We ran r2SCAN+rVV10 on a sheet of GeSb<sub>2</sub>SeTe<sub>3</sub> (space group R3m) (1 layer) (remark: doubtful) and found that its ionization potential (IP) is 5.22 eV.